Calculated properties

Q: What does PBE0 give for orthorhombic SrPbHf$_2$O$_6$ (space group Pmma, no. 51) (ordered, space group Pmma, 67% unlike pairs)?
A: The median energy of the optical transitions is 9.217 eV.